Simulation summary

crystal & case & functional & remark & thermodynamic energy threshold E$_{thr}$ at 0 K [eV] \\
\hline
electron-impact cracking of Sc(NH$_2$)$_3$ gas to Sc(NH$_2$)$_2$⁺ + NH$_2$ + 2e⁻ & - & B2GP-PLYP-D3(BJ)//ωB97X-D3(BJ) & not checked against measurements & 10.17 \\
gas-phase dissociative ionization e⁻ + AlH2(vinyl) → AlH(vinyl) + H⁺ + 2 e⁻ & - & ωB97M-V//ωB97X-D3(BJ) & not checked against measurements & 17.15 \\
electron-impact ion-pair formation from gas-phase CHF$_2$CN giving CF$_2$CN⁺ and H⁻ & parent molecule: difluoroacetonitrile & PBE0-D3(BJ)//ωB97X-D3(BJ) & not checked against measurements & 12.85 \\
dissociative electron attachment to gas-phase AlH$_2$(OSiH$_3$) producing AlH$_2$⁻ and SiH$_3$O & - & r2SCAN-D4//ωB97X-D3(BJ) & not checked against measurements & 4.61 \\
reaction Ag(CO)(g) + e⁻ → Ag⁻(g) + CO(g) & - & CCSD(T)//ωB97X-D3(BJ) & not checked against measurements & -1.26 \\
gas-phase dissociative ionization e⁻ + Rh(OMe) → Rh + OCH3⁺ (rearranged) + 2 e⁻ & - & ωB97M-V//ωB97X-D3(BJ) & not checked against measurements; a ground state's spin is unsure; an atom's spin-orbit lowering may be too small & 9.85 \\
gas-phase dissociative ionization e⁻ + AlMe(NMe2) → AlMe + NMe2⁺ + 2 e⁻ & - & B2GP-PLYP-D3(BJ)//ωB97X-D3(BJ) & not checked against measurements; a ground state's spin is unsure; the ion is taken intact, though it has a lower isomer & 11.25 \\
TiF$_2$(NH$_3$)⁻ formation by electron attachment to gas-phase TiF$_3$(NH$_3$) with loss of a neutral fluorine atom & - & ωB97M-V//ωB97X-D3(BJ) & not checked against measurements; spin-contaminated & 5.84 \\
gas-phase dissociative electron attachment e⁻ + PCl2(NHMe) → PCl(NHMe) + Cl⁻ & - & B2GP-PLYP-D3(BJ)//ωB97X-D3(BJ) & not checked against measurements & -0.07 \\
the gas-phase dissociative ionization e⁻ + CF3OCF=CF2 → CF3OCFCF⁺ + F + 2 e⁻ & parent molecule: perfluoro(methyl vinyl ether) & B2GP-PLYP-D3(BJ)//ωB97X-D3(BJ) & this method's mean absolute error is over its lab check's limit; a ground state's spin is unsure & 14.86 \\
the gas-phase dissociative ionization e⁻ + Ta(tBu)F4 → Ta(tBu)F3 + F⁺ + 2 e⁻ & - & ωB97M-V//ωB97X-D3(BJ) & not checked against measurements & 23.50 \\
the gas-phase dissociative electron attachment e⁻ + C2H5Cl → C2H5 + Cl⁻ & parent molecule: chloroethane & PBE0-D3(BJ)//ωB97X-D3(BJ) & not checked against measurements & 0.02 \\
gas-phase ion-pair formation e⁻ + GaMe(iBu) → Ga(iBu)⁺ + CH3⁻ + e⁻ & - & r2SCAN-D4//ωB97X-D3(BJ) & not checked against measurements & 8.68 \\
gas-phase dissociative ionization e⁻ + GaMe(OH)2 → GaMe(OH) + OH⁺ + 2 e⁻ & - & CCSD(T)//ωB97X-D3(BJ) & not checked against measurements & 17.51 \\
gas-phase ion-pair formation e⁻ + ZrMeCl → ZrMe⁺ + Cl⁻ + e⁻ & - & ωB97M-V//ωB97X-D3(BJ) & not checked against measurements; a ground state's spin is unsure & 7.77 \\
gas-phase dissociative ionization e⁻ + WCl5(NHMe) → WCl4(NHMe)⁺ + Cl + 2 e⁻ & - & PBE0-D3(BJ)//ωB97X-D3(BJ) & not checked against measurements & 10.16 \\